DFT results

Al3GaN2P2 [Cmm2] / MN15-L / density of states within about 0.2 eV of the Fermi energy 0.064 states/eV per atom
MoNbTaP3 [R3] / TM / volume 15.1 A^3/atom